## C₁₄H₁₃IN₂O₃ (P1̄)
r2SCAN+rVV10 results
nearest-neighbour bond length d(C–H): 1.08 Å
nearest-neighbour bond length d(O–N): 1.26 Å
d_NN(N–N): 1.28 Å
nearest-neighbour bond length d(C–O): 1.35 Å
d_NN(C–C): 1.38 Å
nearest-neighbour bond length d(C–N): 1.39 Å